Within revPBE+D3, CdPTe3 [#12] (remark: doubtful: it includes the strain energy of another functional's geometry) is found to have a formation enthalpy of -0.09 eV per atom.

Mn2ZrTiO6 [#146] was studied in PBE+U, where its largest atomic spin magnetic moment equals 4.616 μB.